Sr2Ga3Si4 (C2/m) by r2SCAN meta-GGA → enthalpy of formation -0.34 eV atom⁻¹
CoIrO3 (R3c) by r2SCAN+U → maximum local moment m_max 2.57 μ_B, Js 0.89 T, modulus of the electron spin polarization P(EF) 51 %, energy by which FM order is favored over the best competing order 6 meV per magnetic atom
BaPdAl2O5 (P42/m) by the learned potential PET-MAD, at its own relaxed structure and not DFT's → volume after relaxation with a machine learning potential 13.90 Å^3/atom, MLIP formation energy (MLIP-relaxed structures) -2.603 eV atom⁻¹, energy relative to competing phases from a machine-learning potential at its own optimized geometries 122 meV/atom
Ca4P2Te (Pnma) by r2SCAN meta-GGA → cell volume per atom 28.0 Å^3/atom
(101)-oriented FePdP surface (Pnma) by r2SCAN meta-GGA → E_surf 1.26 J/m2
MgCoO2 (P3m1) by r2SCAN+U → spin-spiral energy gain over the lowest collinear state 3.3 meV per magnetic atom, magnitude of the spin-spiral wave vector q 813 ° per nm, pitch length of the magnetic spiral 4 Å, departure from collinearity between the closest mutually rotated neighbouring moments in the spiral 60 degrees
ZnMnGeO4 (Pnma) by r2SCAN+U+rVV10 → cell volume per atom 11.6 Å^3/atom
tungsten trioxide (P31c) by r2SCAN+rVV10 → magnetization M 0.00 μ_B/atom
CsInSiO4 (R3) by r2SCANh → magnetization M 0.00 μ_B/atom
Al5BiP4 (P21) by r2SCAN+rVV10 → magnetization M 0.00 μ_B/atom
Al4Ge3SiSe4 (Pm) by r2SCAN+rVV10 → elastic shear modulus 23 GPa, modulus of elasticity in tension 58 GPa
(10-11)-oriented VBN2 surface (P63mc) by r2SCAN meta-GGA (remark: may be polar) → E_surf 1.69 J/m2